Cd2Mg6S5Te3 in P3m1 by HSE06 -> electron effective mass 0.27 mₑ
Tl₆Co₅Mn in Cmmm by optPBE-vdW -> net magnetic moment μ 0.61 μB per atom
Ni₃Ti₄ in P6/mmm by PBEsol -> mean atomic volume 13.3 Å³/atom
WMoSe4 in Cmm2 by r²SCAN (remark: doubtful: it includes the strain energy of another functional's geometry) -> formation enthalpy -0.69 eV/atom
Pb₂Sr₃Ba₃SiGe₃ in C2 by GAM -> formation enthalpy -0.17 eV/atom
TiGeO₄ in P2₁/c by SCAN -> electron effective mass 1.28 mₑ
C₂₆H₈Br₂F₁₄N₂O₄ in P1̄, at 2 GPa by PBE0 -> calculated smallest direct gap 3.198 eV
CoAl in Pnma, on the lattice of TiCo by PBEsol -> calculated E_gap 0.00 eV [experiment: unstrained CoAl (Pm-3m): band gap = 0 eV (metallic, no gap)]
Mg5S4Te in I-4 by PBEsol -> mean atomic volume 24.3 Å³/atom
CuPt₄NiCo₄ in Cm, at 6 GPa by PBEsol -> unit-cell edge length a 15.73 angstrom, b 2.634 angstrom, unit cell dimension c 6.149 angstrom, mass density 15.32 g/cc, mean distance to the closest neighbouring atom 2.467 angstrom, shortest Ni–neighbor distance in the first coordination shell 2.509 angstrom
ZnPt₃Sc₄ in P4/mmm by optB88-vdW -> mean atomic volume 17.9 Å³/atom
Sr2SnTe5 in Cm by r²SCAN -> density of states N(E) averaged over approximately E_F ± 0.2 eV 0.095 states/eV per atom
MoBaSe₃ in P6₃/mmc, at 1 GPa by r²SCAN -> net magnetic moment μ 0.30 μB per atom
Ge₅Si₃C₆ in Cm, +1% biaxial strain in the (001) plane by PET-OMat-S (machine-learned potential) -> strain energy per atom 2.328 meV/atom, mean in-plane stress (negative in compression) 2.826 GPa
Sn₆InCu in R3̄, -3.6% uniaxial strain along [1-100] by optB88-vdW -> calculated E_gap 0.00 eV
Pd₂SrAsP₃ in Imm2 by LDA -> mean atomic volume 19.6 Å³/atom